Calculations on tetragonal La2MgSr in #99 with DFT (r2SCAN) yield a saturation magnetization of 0.043 T and a spin polarization of the density of states at the Fermi level of -21 %.
Calculations on Y3In in P63/mmc with DFT (r2SCAN) yield a saturation magnetization of 0.18 T and a spin polarization of the density of states at the Fermi level of 63 %.
Calculations on triclinic Nb3NiO24P6 in #1 with r2SCAN+U yield a saturation magnetization of 0.025 T.
Calculations on hexagonal Ba7Pt3 in #186 with DFT (r2SCAN) yield a saturation magnetization of 0.012 T and a spin polarization of the density of states at the Fermi level of 11 %.
Calculations on orthorhombic Co5RhTi6 in #71 with DFT (r2SCAN) yield a saturation magnetization of 0.38 T and a spin polarization of the density of states at the Fermi level of 65 %.
With r2SCAN+U, we obtain for tetragonal FeMg30O32Zn in #123 a saturation magnetization of 0.078 T.
Calculations on trigonal Ba3Fe2GdO9 in #156 with r2SCAN+U yield a saturation magnetization of 0.44 T.
With r2SCAN+rVV10, we obtain for monoclinic Cs2Ag2Ni(SCN)6·2H2O in #14 a saturation magnetization of 0.046 T.
With DFT (r2SCAN), we obtain for tetragonal FeGa2Ir2MnTi2 in #115 a saturation magnetization of 0.33 T and a spin polarization of the density of states at the Fermi level of 4 %.
With r2SCAN+U, we obtain for rhombohedral MnO8P2Tl in #148 a saturation magnetization of 0.22 T and a spin polarization of the density of states at the Fermi level of -52 %.
With r2SCAN+rVV10, we obtain for K3Pu3VS8 in R-3m a saturation magnetization of 0.47 T and a spin polarization of the density of states at the Fermi level of 100 %.
With DFT (r2SCAN), we obtain for monoclinic Ba8In2Rh in #12 a saturation magnetization of 0.003 T and a spin polarization of the density of states at the Fermi level of 22 %.